## PbSnNF (space group Pmm2), sheet, 1 layer
DFT-LDA results
computed E_gap: 0.22 eV